Simulation summary

gaseous TiCl3(OAc), name: (acetato)trichlorotitanium | G0W0@ωB97X-D3(BJ)//ωB97X-D3(BJ) (remark: not checked against measurements) | EB of occupied level 1 (numbered from the HOMO, degenerate levels grouped) 11.3 eV | EB of occupied level 2 (numbered from the HOMO, degenerate levels grouped) 11.4 eV | EB of occupied level 3 (numbered from the HOMO, degenerate levels grouped) 11.9 eV | EB of occupied level 4 (numbered from the HOMO, degenerate levels grouped) 12.1 eV | EB of occupied level 5 (numbered from the HOMO, degenerate levels grouped) 12.4 eV | EB of occupied level 6 (numbered from the HOMO, degenerate levels grouped) 12.7 eV
gaseous NI3, name: nitrogen triiodide | G0W0@ωB97X-D3(BJ)//ωB97X-D3(BJ) | EB of occupied level 1 (numbered from the HOMO, degenerate levels grouped) 9.0 eV | EB of occupied level 2 (numbered from the HOMO, degenerate levels grouped) 9.4 eV | EB of occupied level 3 (numbered from the HOMO, degenerate levels grouped) 9.8 eV | EB of occupied level 4 (numbered from the HOMO, degenerate levels grouped) 10.8 eV | EB of occupied level 5 (numbered from the HOMO, degenerate levels grouped) 13.1 eV | EB of occupied level 6 (numbered from the HOMO, degenerate levels grouped) 14.2 eV
gaseous ScEtCl2, name: dichloro(ethyl)scandium | G0W0@ωB97X-D3(BJ)//ωB97X-D3(BJ) (remark: not checked against measurements) | EB of occupied level 1 (numbered from the HOMO, degenerate levels grouped) 9.5 eV | EB of occupied level 2 (numbered from the HOMO, degenerate levels grouped) 11.5 eV | EB of occupied level 3 (numbered from the HOMO, degenerate levels grouped) 11.7 eV | EB of occupied level 4 (numbered from the HOMO, degenerate levels grouped) 12.1 eV | EB of occupied level 5 (numbered from the HOMO, degenerate levels grouped) 12.7 eV | EB of occupied level 6 (numbered from the HOMO, degenerate levels grouped) 13.4 eV
gaseous As2, name: diarsenic | G0W0@ωB97X-D3(BJ)//ωB97X-D3(BJ) | EB of occupied level 1 (numbered from the HOMO, degenerate levels grouped) 9.6 eV | EB of occupied level 2 (numbered from the HOMO, degenerate levels grouped) 10.1 eV | EB of occupied level 3 (numbered from the HOMO, degenerate levels grouped) 15.6 eV
gaseous OsOF4, name: tetrafluorooxoosmium | G0W0@ωB97X-D3(BJ)//ωB97X-D3(BJ) (remark: not checked against measurements) | EB of occupied level 1 (numbered from the HOMO, degenerate levels grouped) 11.2 eV | EB of occupied level 2 (numbered from the HOMO, degenerate levels grouped) 14.8 eV | EB of occupied level 3 (numbered from the HOMO, degenerate levels grouped) 15.2 eV | EB of occupied level 4 (numbered from the HOMO, degenerate levels grouped) 15.7 eV | EB of occupied level 5 (numbered from the HOMO, degenerate levels grouped) 16.1 eV | EB of occupied level 6 (numbered from the HOMO, degenerate levels grouped) 17.6 eV
gaseous C2H5Cl, name: chloroethane | G0W0@ωB97X-D3(BJ)//ωB97X-D3(BJ) | EB of occupied level 1 (numbered from the HOMO, degenerate levels grouped) 11.2 eV | EB of occupied level 2 (numbered from the HOMO, degenerate levels grouped) 13.4 eV | EB of occupied level 3 (numbered from the HOMO, degenerate levels grouped) 13.7 eV | EB of occupied level 4 (numbered from the HOMO, degenerate levels grouped) 14.4 eV | EB of occupied level 5 (numbered from the HOMO, degenerate levels grouped) 15.8 eV | EB of occupied level 6 (numbered from the HOMO, degenerate levels grouped) 16.6 eV
gaseous Zr(NH2)4, name: tetraamidozirconium | G0W0@ωB97X-D3(BJ)//ωB97X-D3(BJ) (remark: not checked against measurements) | EB of occupied level 1 (numbered from the HOMO, degenerate levels grouped) 9.1 eV | EB of occupied level 2 (numbered from the HOMO, degenerate levels grouped) 9.4 eV | EB of occupied level 3 (numbered from the HOMO, degenerate levels grouped) 9.8 eV | EB of occupied level 4 (numbered from the HOMO, degenerate levels grouped) 12.4 eV | EB of occupied level 5 (numbered from the HOMO, degenerate levels grouped) 12.7 eV | EB of occupied level 6 (numbered from the HOMO, degenerate levels grouped) 15.7 eV
gaseous MnH(CO)3, name: tricarbonylhydridomanganese | G0W0@ωB97X-D3(BJ)//ωB97X-D3(BJ) (remark: not checked against measurements; a ground state's spin is unsure) | EB of occupied level 1 (numbered from the HOMO, degenerate levels grouped) 7.2 eV | EB of occupied level 2 (numbered from the HOMO, degenerate levels grouped) 7.7 eV | EB of occupied level 3 (numbered from the HOMO, degenerate levels grouped) 8.6 eV | EB of occupied level 4 (numbered from the HOMO, degenerate levels grouped) 9.0 eV | EB of occupied level 5 (numbered from the HOMO, degenerate levels grouped) 9.4 eV | EB of occupied level 6 (numbered from the HOMO, degenerate levels grouped) 10.2 eV
gaseous AlMe2Cl, name: chlorodimethylaluminium (DMAC) | G0W0@ωB97X-D3(BJ)//ωB97X-D3(BJ) | EB of occupied level 1 (numbered from the HOMO, degenerate levels grouped) 10.5 eV
gaseous IrH(CO)3, name: tricarbonylhydridoiridium | G0W0@ωB97X-D3(BJ)//ωB97X-D3(BJ) (remark: not checked against measurements) | EB of occupied level 1 (numbered from the HOMO, degenerate levels grouped) 8.4 eV | EB of occupied level 2 (numbered from the HOMO, degenerate levels grouped) 9.3 eV | EB of occupied level 3 (numbered from the HOMO, degenerate levels grouped) 9.8 eV | EB of occupied level 4 (numbered from the HOMO, degenerate levels grouped) 10.6 eV | EB of occupied level 5 (numbered from the HOMO, degenerate levels grouped) 11.2 eV | EB of occupied level 6 (numbered from the HOMO, degenerate levels grouped) 15.1 eV
gaseous MoCp2H, name: bis(cyclopentadienyl)hydridomolybdenum | G0W0@ωB97X-D3(BJ)//ωB97X-D3(BJ) (remark: not checked against measurements) | EB of occupied level 1 (numbered from the HOMO, degenerate levels grouped) 6.0 eV | EB of occupied level 2 (numbered from the HOMO, degenerate levels grouped) 6.4 eV | EB of occupied level 3 (numbered from the HOMO, degenerate levels grouped) 6.8 eV | EB of occupied level 4 (numbered from the HOMO, degenerate levels grouped) 8.8 eV | EB of occupied level 5 (numbered from the HOMO, degenerate levels grouped) 8.9 eV | EB of occupied level 6 (numbered from the HOMO, degenerate levels grouped) 9.6 eV
gaseous V(OiPr), name: isopropoxovanadium | G0W0@ωB97X-D3(BJ)//ωB97X-D3(BJ) (remark: not checked against measurements) | EB of occupied level 1 (numbered from the HOMO, degenerate levels grouped) 6.7 eV | EB of occupied level 2 (numbered from the HOMO, degenerate levels grouped) 7.7 eV | EB of occupied level 3 (numbered from the HOMO, degenerate levels grouped) 7.9 eV | EB of occupied level 4 (numbered from the HOMO, degenerate levels grouped) 9.9 eV | EB of occupied level 5 (numbered from the HOMO, degenerate levels grouped) 10.2 eV | EB of occupied level 6 (numbered from the HOMO, degenerate levels grouped) 12.7 eV
gaseous MoOS, name: oxosulfidomolybdenum | G0W0@ωB97X-D3(BJ)//ωB97X-D3(BJ) (remark: not checked against measurements) | EB of occupied level 1 (numbered from the HOMO, degenerate levels grouped) 8.4 eV | EB of occupied level 2 (numbered from the HOMO, degenerate levels grouped) 8.9 eV | EB of occupied level 3 (numbered from the HOMO, degenerate levels grouped) 9.6 eV | EB of occupied level 4 (numbered from the HOMO, degenerate levels grouped) 9.9 eV | EB of occupied level 5 (numbered from the HOMO, degenerate levels grouped) 10.7 eV | EB of occupied level 6 (numbered from the HOMO, degenerate levels grouped) 10.8 eV
gaseous Rh(NH2)2, name: diamidorhodium | G0W0@ωB97X-D3(BJ)//ωB97X-D3(BJ) (remark: not checked against measurements) | EB of occupied level 1 (numbered from the HOMO, degenerate levels grouped) 7.9 eV | EB of occupied level 2 (numbered from the HOMO, degenerate levels grouped) 8.0 eV | EB of occupied level 3 (numbered from the HOMO, degenerate levels grouped) 8.3 eV | EB of occupied level 4 (numbered from the HOMO, degenerate levels grouped) 8.6 eV | EB of occupied level 5 (numbered from the HOMO, degenerate levels grouped) 8.9 eV | EB of occupied level 6 (numbered from the HOMO, degenerate levels grouped) 9.1 eV
gaseous As(NH2)2, name: diamidoarsenic | G0W0@ωB97X-D3(BJ)//ωB97X-D3(BJ) (remark: not checked against measurements) | EB of occupied level 1 (numbered from the HOMO, degenerate levels grouped) 7.1 eV | EB of occupied level 2 (numbered from the HOMO, degenerate levels grouped) 9.3 eV | EB of occupied level 3 (numbered from the HOMO, degenerate levels grouped) 9.8 eV | EB of occupied level 4 (numbered from the HOMO, degenerate levels grouped) 10.9 eV | EB of occupied level 5 (numbered from the HOMO, degenerate levels grouped) 11.6 eV | EB of occupied level 6 (numbered from the HOMO, degenerate levels grouped) 12.2 eV
gaseous Cu(allyl), name: (allyl)copper | G0W0@ωB97X-D3(BJ)//ωB97X-D3(BJ) (remark: not checked against measurements) | EB of occupied level 1 (numbered from the HOMO, degenerate levels grouped) 7.8 eV | EB of occupied level 2 (numbered from the HOMO, degenerate levels grouped) 9.7 eV | EB of occupied level 3 (numbered from the HOMO, degenerate levels grouped) 10.0 eV | EB of occupied level 4 (numbered from the HOMO, degenerate levels grouped) 11.5 eV | EB of occupied level 5 (numbered from the HOMO, degenerate levels grouped) 12.0 eV | EB of occupied level 6 (numbered from the HOMO, degenerate levels grouped) 12.9 eV